Calculated properties

Task: estimate the HSE result for Ba<sub>3</sub>ZrTi<sub>2</sub>O<sub>9</sub> (Pmm2, #25).
Answer: theoretical band gap 3.58 eV

Q: What does HSE give for AlBPSb (Pm) (-2% biaxial strain in the (001) plane)?
A: The theoretical band gap is 0.00 eV.